Calculated properties

We ran HSE06+BSE on SrZrGe2O7 (C2) and found that its index of refraction n at a wavelength of 589 nm accounting for electron-hole attraction is 1.968.
We ran r²SCAN+D4 on monoclinic Li$_6$Au$_2$IBr$_3$ (C2) and found that its hole conductivity effective mass (directional harmonic mean) is 0.726 mₑ.
We ran PBEsol on orthorhombic Sr$_2$ZnAsBi (Cmc2$_1$) and found that its bulk modulus B is 36 GPa.
When tetragonal ordered Mg$_{0.5}$Hg$_{0.5}$S (P$\bar{4}$m2) (under uniaxial strain of -3% in the [100] direction, other dimensions fixed) is calculated with TASK, the computed band-gap energy is 2.36 eV.